Q: What does r2SCAN+D3(BJ) give for Ca2PbBr6 [C2/m] (+2.4% biaxial strain in the (001) plane)?
A: The energy relative to the unstrained cell is 3.405 meV/atom and the mean in-plane stress, positive in tension is 0.651 GPa.

Q: What does PBEsol give for AlPtTa [F$\bar{4}$3m]?
A: The hole mass (harmonic mean over directions) is 0.202 m_e, the shear modulus (Hill average) is 84.26 GPa, the Young's modulus (Hill average) is 220.2 GPa, the elastic constant C11 is 275.7 GPa and the elastic constant C12 is 147.3 GPa.

Task: estimate the optB86b-vdW result for ZnLi$_{2}$Au [F$\bar{4}$3m].
Answer: density of states within about 0.2 eV of the Fermi level 0.331 states/eV per atom and mean Fermi velocity 9.128 10⁵ m/s

Task: estimate the PBEsol result for LaCo2Ge2 [I4/mmm].
Answer: density of states within about 0.2 eV of the Fermi level 0.875 states/eV per atom